DFT results

tetragonal Al2Ru3Nb (P4/mmm, tetragonal), Ga_Al, on 1 of 8 sublattice sites | BEEF-vdW (remark: doubtful: it includes the strain energy of another functional's geometry) | substitution energy: 0.73 eV
(100)-oriented tetragonal Pt3Co surface (I4/mmm, tetragonal), 5.7-Å-thick slab | r2SCAN+rVV10 (remark: doubtful) | spin polarization near the Fermi level: -32.94 %
Pt2Rh, slab model of the (001) surface, thickness: approx. 12 Å | DFT (LDA) | near-Fermi-level density of states (DOS, window half-width ≈ 0.2 eV): 1.930 states/eV per atom
NbRh5 (Cmmm), (100) surface, 7.7 Å film | DFT-HSE06 | near-Fermi-level density of states (DOS, window half-width ≈ 0.2 eV): 0.874 states/eV per atom
Rh6PtGa (C2/m), neutral Pt vacancy, 32-atom cell | vdW-DF2 | near-Fermi-level density of states (DOS, window half-width ≈ 0.4 eV): 1.198 states/eV per atom
(001)-oriented monoclinic Ag2GeS3 surface (P21/c, monoclinic), 11.7-Å-thick slab | DFT-PBEsol | E_vac − E_CBM: 3.93 eV
(100)-oriented tetragonal RuSrSi3 surface (I4mm, tetragonal), 4.2-Å-thick slab | MGGAC | near-Fermi-level density of states (DOS, window half-width ≈ 0.2 eV): 0.592 states/eV per atom
Mg3La (P63/mmc), (0001) surface, 5.2 Å film | DFT-HSE06 (remark: doubtful: it includes the strain energy of another functional's geometry) | surface formation energy: 0.80 J/m2
monoclinic Mg5CaSe6 (C2/m, monoclinic), Va_Se (q = 0) (site 1 of 2), 36-atom simulation cell, with respect to the elemental phases | DFT (LDA) (remark: doubtful: it includes the strain energy of another functional's geometry) | energy of formation: 4.10 eV
monoclinic PtIr3Ge4 (Pm, monoclinic), Ru_Ir (site 1 of 3), on 1 of 12 sublattice sites | GAM | substitution energy: 0.26 eV
monoclinic TiTa2O6 (Cm, monoclinic) | DFT-r2SCAN | mean separation ⟨d⟩ between titanium and its 6 closest neighbors: 2.067 Å
BaPdCl4 (Pbcn), Ag substituting for Pd, 1 in 4 | HSE12s | calculated widest band gap in the vicinity of the Fermi level: 2.135 eV | calculated energy gap between occupied and unoccupied states: 1.878 eV | net spin magnetisation per cell: 1 Bohr magnetons | maximum local spin moment: 0.421 Bohr magnetons
trigonal InCdRbCl6 (P312, trigonal), H_i (q = 0), 27-atom host supercell | DFT-PBEsol | net spin magnetisation per cell: 1 Bohr magnetons | maximum local spin moment: 0.318 Bohr magnetons
(100)-oriented orthorhombic GaMgNO surface (Pca21, orthorhombic), 11.2-Å-thick slab | DFT-HSE06 | E_vac − E_CBM: 2.81 eV
NiBa2F6, slab model of the (0001) surface, ca. 9 Å thick, in the ordered crystal's own setting, outermost Ba sites occupied by Sr | DFT-HSE06 | E_vac − E_CBM: 0.77 eV
thortveitite-type Sc2Ge2O7 (C2/m), Pb substituting for Sc, 12.5% Pb | r2SCAN+rVV10 | net spin magnetisation per cell: 1 Bohr magnetons | maximum local spin moment: 0.198 Bohr magnetons
orthorhombic Tl2FrF7 (Cmmm, orthorhombic), H_i (q = 0), 30-atom simulation cell, with respect to the elemental phases | DFT-PBEsol | energy of formation: 2.29 eV
orthorhombic AlZn2Cu (Pmmn, orthorhombic) | MACE-MPA-0 (machine-learned potential) | formation enthalpy: -0.05 eV atom⁻¹
rock-salt CoO | PET-OMat-S (machine-learned potential) | compression modulus: 162 GPa [experiment: bulk modulus = 190.5 GPa (298 K)]
(100)-oriented tetragonal AlAu3Pd4 surface (I4/mmm, tetragonal), 4.1-Å-thick slab | DFT-HSE06 | electron work function: 5.14 eV
Hf2TiVN4 (R-3m) | DFT-r2SCAN | elastic tensor component C33: 482.9 GPa | elastic tensor component C44: 201.6 GPa | Poisson's ratio (Voigt–Reuss–Hill average): 0.239 | polycrystalline P-wave velocity: 7.066 km/s | polycrystalline shear wave velocity: 4.136 km/s | Debye temperature from elastic constants: 625.4 K
Y10Ga3As3 (P-62m), Hf substituting for Y (8-fold site), 10% Hf | SCAN+rVV10 | near-Fermi-level density of states (DOS, window half-width ≈ 0.4 eV): 0.669 states/eV per atom
Sc4BiSe2 (P21/m), neutral Bi vacancy, 28-atom cell, from the pure elements | DFT-PBEsol | energy of formation: 2.92 eV
InGa2TeSe2 (Cm) | PBEsol+D3(BJ) (remark: doubtful: it includes the strain energy of another functional's geometry) | formation enthalpy: -0.37 eV atom⁻¹
trigonal Ti3Zr3SiAs2 (P31m, trigonal), P_As, on 1 of 6 sublattice sites | r2SCAN+D3(BJ) | substitution energy: -0.41 eV
ikunolite (Bi4S3), Bi_i (q = 0), 28-atom host supercell | HSE06+D3(BJ) | near-Fermi-level density of states (DOS, window half-width ≈ 0.4 eV): 0.159 states/eV per atom
monoclinic Zn2Rb2OS2 (C2/m, monoclinic), O_i (q = 0), 28-atom host supercell | DFT-PBEsol | calculated widest band gap in the vicinity of the Fermi level: 2.041 eV | calculated energy gap between occupied and unoccupied states: 2.041 eV
HgO (P3221), Mn substituting for Hg, 1 in 12 | DFT (LDA) (remark: doubtful: the moment doesn't fit the electron count, so bands are partly filled on this k-mesh) | calculated widest band gap in the vicinity of the Fermi level: 0.353 eV | calculated energy gap between occupied and unoccupied states: 0.000 eV [experiment: undoped HgO (montroydite, Pnma): band gap = 1.9 eV]
Ta5BGe3 (P63/mcm), neutral C interstitial, 36-atom cell | DFT-HSE06 | near-Fermi-level density of states (DOS, window half-width ≈ 0.4 eV): 0.328 states/eV per atom
monoclinic Ni4Pt3Co2Fe3 (Pm, monoclinic), Va_Ni (q = 0) (next to 2 Co, 4 Fe and 6 Ni), 24-atom host supercell | DFT-PBEsol | near-Fermi-level density of states (DOS, window half-width ≈ 0.4 eV): 0.896 states/eV per atom | spin polarization near the Fermi level: -44.51 % | net spin magnetisation per cell: 30.32 Bohr magnetons | maximum local spin moment: 2.994 Bohr magnetons
orthorhombic MnCr5 (Cmmm, orthorhombic) | DFT-r2SCAN | near-Fermi-level density of states (DOS, window half-width ≈ 0.4 eV): 0.962 states/eV per atom
rhombohedral Ni4Ti3 (R-3, rhombohedral), Lu_Ti, on 1 of 12 sublattice sites | DFT-r2SCAN | near-Fermi-level density of states (DOS, window half-width ≈ 0.4 eV): 0.750 states/eV per atom